Simulation summary

Sr14Al8Ge3 (strontium aluminum germanide) (space group R-3), (01-12) slab, outermost layer 2 Sr, subsurface Al, from the bulk band edges by DFT-r2SCAN -> E_vac − E_VBM 2.79 eV
Zr4RhIr intermetallic (space group I422), (110) slab, outermost layer half a plane of Zr, subsurface Zr by DFT-r2SCAN -> outward displacement of the outermost Zr atoms relative to the slab centre -0.35 Å
AlCuTeS(011) (space group I2_12_12_1), outermost layer Cu, subsurface Te, from the bulk band edges by DFT-r2SCAN -> EA 3.85 eV
Sc2AuGa2 intermetallic (space group P4/mbm), (201) slab, outermost layer Ga, subsurface Sc by DFT-r2SCAN -> workfunction 4.20 eV
CuFe0.5Al0.5S2 (space group I-42d), statistically disordered mixed crystal by DFT-r2SCAN -> E_form -0.75 eV per atom
KLi2AsSe4 (space group I-42m), Ba on K's site, in the growth that favours it most by r²SCAN+rVV10 with HSE06 band edges (remark: further charges may be stable) -> E_form at the VBM (q = +1) -0.79 eV, E_form at the VBM (q = 0) 0.88 eV
chalcopyrite InCuSe2(110), outermost layer Se, subsurface CuIn by DFT-r2SCAN -> mean in-plane tensile surface stress 0.3 N/m
In2Ag2Te3S(110) (space group C2), outermost layer Ag, subsurface Te, from the bulk band edges by r²SCAN+rVV10 -> EA 4.70 eV